Calculated properties

WMoGe<sub>2</sub>Si<sub>2</sub> in C2/m, no. 12 by r²SCAN => computed E<sub>g</sub> 0.0 eV
layered LiTiO<sub>2</sub> in R-3m, no. 166 by PBEsol => computed E<sub>g</sub> 0.0 eV